[r²SCAN+rVV10] Ti2OCl (space group P-3m1): mass density = 4.32 g/cm3, energy above the convex hull of competing phases = 175 meV per atom, cohesion energy = 5.50 eV per atom, DOS at the Fermi level = 0.59 per eV per atom
[DFT (PBE)] Ti3O5 (trititanium pentoxide) (space group C2/m): mass density = 4.21 g/cm3, energy above the convex hull of competing phases = -8 meV per atom, cohesion energy = 6.89 eV per atom, DOS at the Fermi level = 0.44 per eV per atom; vs expt.: density 4.24 g/cm³ (monoclinic, X-ray density), cohesive energy 6.5978 eV per atom (monoclinic, 0 K)
[r²SCAN+U] Cs2NiPdF6 (space group I4/mmm): mass density = 5.30 g/cm3, energy above the convex hull of competing phases = 46 meV per atom
[DFT (r2SCAN)] MnCuGe (space group Cmcm): mass density = 7.64 g/cm3, cohesion energy = 3.73 eV per atom, DOS at the Fermi level = 0.41 per eV per atom